{"formula": "gas-phase dissociative ionization e⁻ + SiMeCl → SiCl⁺ + CH3 + 2 e⁻", "xc": "B2GP-PLYP-D3(BJ)//ωB97X-D3(BJ)", "remark": "not checked against measurements", "reaction threshold energy from thermochemistry at 0 K [eV]": 10.32}
{"formula": "amorphous GaZnO_x (Ga/Zn = 1/1)", "case": "H atom (neighbours Ga at 1.64 Å (which has 3 O), Zn at 1.96 Å (3 O); nearest O at 2.82 and 2.84 Å) at an O vacancy holding one H (charge 0; as H on metal; the missing O was bonded to 2 Ga and 1 Zn; nearest metals Ga at 1.8 Å, Zn at 2.0 Å, Ga at 2.9 Å, Zn at 3.0 Å and Zn at 3.1 Å)", "xc": "DFT (r2SCAN)", "remark": "not checked against measurements; a learned potential made the glass; this form is never the stable one in HSE06", "¹H isotropic hyperfine coupling constant [MHz]": 21.3, "weakest principal hyperfine coupling to the hydrogen-1 nucleus [MHz]": 17.7, "¹H HFCC (intermediate-magnitude principal component) [MHz]": 17.8, "¹H hyperfine interaction along the principal axis of strongest coupling [MHz]": 28.5}
{"formula": "an interstitial N2 molecule in amorphous InGaZnO4 (cooled at 3 K/ps)", "case": "at a site beside a void where it rests at charge 0 as an N2 molecule, with N bonded to no metal, and N bonded to no metal, Fermi level at the conduction band minimum, against N2 gas", "xc": "HSE06 (relaxed in HSE06)", "remark": "a learned potential made the glass; not checked against measurements; without dispersion; one site in one model", "charged-state formation energy (q = 0) [eV]": 1.55}
{"formula": "the reactant complex of the gas-phase reaction Hf(CH3O)3Cp + B(OH)(OSiH3)2 → Hf(OB(OSiH3)2)(CH3O)3 + CpH", "case": "singlet; second reactant: a molecular model of boron's hydroxyl; surface modeled: silica", "xc": "ωB97X-D3(BJ)", "H-C internuclear distance for the bond formed in going from reactants to products [Å]": 2.96, "Mayer bond index of the H-C bond that the reaction creates": 0.00}
{"formula": "interstitial-O-containing asymmetric Σ27 GB in bcc Mo, planes (1 -4 1)/(-11 -4 5), misorientation angle 35.4°", "case": "site at rank 3 of 87 in descending stability according to a machine-learned interatomic potential, solute atoms per area 0.79 nm⁻²", "xc": "LAK + Landauer transport", "remark": "the same calculation in r2SCAN missed its lab check on pure metals' clean boundaries", "change in specific resistance relative to the clean grain boundary [fΩ m²]": 0.016, "AR [fΩ m²]": 1.01, "average electron reflection coefficient, incident from the (1 -4 1) grain [%]": 54.7, "average electron reflection coefficient, incident from the (-11 -4 5) grain [%]": 53.9, "Landauer conductance per unit area [×10¹⁵ S/m²]": 0.5367}
{"formula": "tetragonal P42/nmc phase of Hf0.5Zr0.5O2 with Gd (12.5% of cation sites) and Ge (6.25% of cation sites), charge-balanced by vacancies on 3.12% of the O sublattice", "case": "zero pressure, one Hf13Zr13Gd4Ge2O62 SQS", "xc": "hybrid DFT (HSE06)", "remark": "not checked against measurements; the tetragonal cell is distorted, and is tetragonal only on average", "pseudocubic short-axis length [Å]": 5.110, "intermediate pseudocubic lattice constant [Å]": 5.130, "longest pseudocubic lattice parameter [Å]": 5.180}
{"formula": "a-SiO2 slab with 4.1 surface OH per nm²", "case": "dichlorobis(cyclopentadienyl)hafnium adsorbed, supercell area 1.45 nm², p_gas = 10 Pa", "xc": "transition-state theory on ωB97M-V//r2SCAN+rVV10", "remark": "not checked against measurements; one patch of a glass that a learned potential made; the reference surface relaxed to a lower form; the slab has a lower form", "log10 θ_mol,eq (fractional, non-reactive) at 250 °C": -1.9}
{"formula": "amidine formation on Ni(111) via Me-amd(ad) + CH3CH2OH(ad) → HMe-amd(ad) + CH3CH2O(ad)", "case": "HMe-amd: N,N'-dimethylacetamidine, Me-amd: N,N'-dimethylacetamidinate", "xc": "harmonic transition-state theory on r2SCAN+rVV10//rev-vdW-DF2", "remark": "the same calculation in rev-vdW-DF2 missed its lab check on barriers", "log10(k_f/s⁻¹) at 200 °C, per site at unit coverages": 9.0, "log10(k_f/s⁻¹) at 300 °C, per site at unit coverages": 9.3, "log10(k_f/s⁻¹) at 400 °C, per site at unit coverages": 9.5, "log10 of the site-normalized backward rate constant in s⁻¹ at unit coverages, 300 °C": 8.1}
{"formula": "amorphous 1:4:1 indium-gallium-zinc oxide", "case": "Ga atom (bonded to 5 O; 2.39 Å from the defect) at an O vacancy holding two H (charge 0; as two H on metals; the missing O was bonded to 3 Ga; nearest metals Ga at 1.8 Å, Ga at 2.0 Å, Ga at 2.4 Å, Ga at 2.8 Å and Zn at 3.2 Å)", "xc": "LAK on r2SCAN geometries", "remark": "such values missed their lab check; a learned potential made the glass", "⁷¹Ga NMR quadrupolar coupling parameter C_Q [MHz]": 20.8}
{"formula": "pair of neutral Be and K atoms in vacuum", "case": "putative electronic ground state", "xc": "scalar-relativistic r2SCAN", "energy of the second-lowest electron configuration found relative to the lowest at r = 0.1 Å [eV]": 0.09, "energy of the second-lowest electron configuration found relative to the lowest at r = 0.3 Å [eV]": 0.78, "energy of the second-lowest electron configuration found relative to the lowest at r = 0.35 Å [eV]": 0.50, "energy of the second-lowest electron configuration found relative to the lowest at r = 0.4 Å [eV]": 0.45, "energy of the second-lowest electron configuration found relative to the lowest at r = 0.45 Å [eV]": 0.63, "energy of the second-lowest electron configuration found relative to the lowest at r = 0.7 Å [eV]": 0.41}
{"formula": "gaseous HfI4 in the saturated vapor over solid HfI4", "case": "one-dimensional polymer, space group C2/c, primitive-cell Z = 4", "xc": "r2SCAN+rVV10//rev-vdW-DF2", "remark": "the same calculation in rev-vdW-DF2 missed its lab check on differences between like compounds; melting and decomposition are ignored; the crystal's vibrations may need more k-points", "mole fraction at the temperature giving a vapor pressure of 1 Torr": 1}
{"formula": "amorphous In-Zn oxide (In:Zn = 1:3)", "case": "In atom (neighbours O at 2.10, 2.13, 2.16, 2.20, 2.21 and 2.30 Å; nearest metal Zn at 2.94 Å; 3.99 Å from the defect) at interstitial H (charge 0; as H on metal; nearest metals Zn at 1.6 Å, Zn at 1.7 Å, Zn at 2.8 Å, In at 2.9 Å and Zn at 3.4 Å)", "xc": "DFT (r2SCAN)", "remark": "a learned potential made the glass; the structure isn't a minimum in HSE06; this form is never the stable one in HSE06", "s-orbital spin population in the atom's PAW sphere [electrons]": -0.002, "l = 1 projected spin population in the atom's PAW augmentation sphere [electrons]": -0.002, "net spin of d character in the atom's projector augmented-wave sphere [electrons]": 0.000}